Simulation summary

r²SCAN run on tetragonal TlMoOF2 in P4/mmm, Pmmm atomic arrangement finished: DOS within ~0.4 eV of EF = 0.517 states/eV per atom